* In6Te2Se7 [Cm, No. 8]: r2SCAN+rVV10 electron effective mass 0.13 m_e
* Mn2PtAu [P4/mmm]: PBE formation energy -0.22 eV/atom
* NaMg4AlP4 [C2/m, No. 12]: r2SCAN formation energy -0.74 eV/atom
* RbLiSO4 [I-4, No. 82], gap: G0W0: the Bethe-Salpeter equation (on r2SCAN's bands) binding energy of the lowest singlet exciton by the Bethe-Salpeter equation 1.523 eV, separation of the lowest singlet from the first that isn't dark 779 meV, height of the lowest singlet exciton above the lowest triplet 199.3 meV
* Ba3SbF4 [P4/mmm, No. 123]: r2SCAN+rVV10 formation energy -3.45 eV/atom
* ilmenite CdSnO3: a calculation of effective masses (r2SCAN on HSE06's structure, without spin-orbit coupling) mean hole mass 3.89 mₑ, density-of-states mass of the electrons 0.21 mₑ, electron mass in the lightest direction 0.21 mₑ, electron mass in the heaviest direction 0.22 mₑ, electrons' distance to the next band at their edge 4.55 eV, density-of-states mass of the holes 15.54 mₑ
* PbHo2S4 [Pnma], temperature: 300: r2SCAN+rVV10 lattice thermal conductivity in its best direction at 300 K by the Boltzmann equation in r2SCAN 1.09 W/(m K), mean lattice thermal conductivity with one isotope of each element at 300 K by the Boltzmann equation in r2SCAN 0.66 W/(m K), share of the heat-carrying phonons' scattering that is by four-phonon collisions at 300 K by the Boltzmann equation in r2SCAN 22 %, free path beyond which half of the heat is carried at 300 K by the Boltzmann equation in r2SCAN 2.6 nm
* LuNiAs [F-43m, No. 216]: HSE06 computed least direct gap 1.47 eV